First-principles data

Crystal & Symmetry & Case & Theory & Remark & Isotropic ²⁹Si hyperfine coupling a [MHz] & Axial ²⁹Si hyperfine coupling b (A∥ = a + 2b) [MHz] \\
\hline
diamond cubic elemental silicon & Fd-3m & Au_Si-Fe_i associate, charge -1, spin 2, about Cs symmetry, nucleus: Si with 4 Si at 2.33 to 2.43 Å and 1 Fe at 2.41 Å, 2.41 Å from the atom with the most spin, mean of 2 alike & r²SCAN on HSE06 geometries & the ground state is unsure; the isotropic part lacks core polarization & 0.64 & 1.57 \\
4H-carborundum & - & Rh_i, 4H polytype, charge +1, spin 1, about C3v symmetry, nucleus: Si with 4 C at 1.85 to 1.88 Å, 4.0 Å from the atom with the most spin, mean of 3 alike & DD-PBE0 on HSE06 geometries & the ground state is unsure; the isotropic part lacks core polarization & -28.6 & -3.41 \\